Computed values

Task: estimate the r2SCAN result for Br trapped at a vacancy of Ru in Ru2Al3 (space group I4/mmm) (Br next to 4 Ru and 5 Al, one Al atom moved from its own site to a site of Ru) (remark: not checked against measurements; the small cell strains the interstitial, raising its energy).
Answer: binding energy of interstitial Br to the vacancy (positive if they attract, without zero-point energy) 4.50 eV and binding energy of interstitial Br to the vacancy (positive if they attract, with zero-point energy) 4.50 eV

Task: estimate the r2SCAN result for Br bound to the N vacancy in tantalum nitride TaN (space group P-6m2, #187) (bromine with 6 Ta and 8 N in its coordination shell) (remark: not checked against measurements; the small cell strains the interstitial, raising its energy).
Answer: binding energy of interstitial Br to the vacancy (positive if they attract, without zero-point energy) 8.54 eV and binding energy of interstitial Br to the vacancy (positive if they attract, with zero-point energy) 8.54 eV

Task: estimate the PBEsol on rescaled r2SCAN geometries result for Br bound to the Au vacancy in intermetallic AuAl<sub>2</sub> (space group Fm-3m, #225) (Br at a site neighboring 8 Al) (remark: not checked against measurements; the lowest interstitial has a host atom off its site, which may take a high barrier to reach; in the undisturbed crystal it would dissolve less, bind to vacancies much more strongly and perhaps move faster).
Answer: binding energy of interstitial Br to the vacancy (positive if they attract, without zero-point energy) 2.87 eV and binding energy of interstitial Br to the vacancy (positive if they attract, with zero-point energy from r2SCAN) 2.88 eV

Task: estimate the RPBE on rescaled r2SCAN geometries result for Br bound to the Al vacancy in intermetallic CoAl (space group Pm-3m, #221) (bromine with 8 Co and 6 Al in its coordination shell) (remark: not checked against measurements; run without spin, though r2SCAN would give the crystal moments; the small cell strains the interstitial, raising its energy).
Answer: binding energy of interstitial Br to the vacancy (positive if they attract, without zero-point energy) 6.76 eV and binding energy of interstitial Br to the vacancy (positive if they attract, with zero-point energy from r2SCAN) 6.79 eV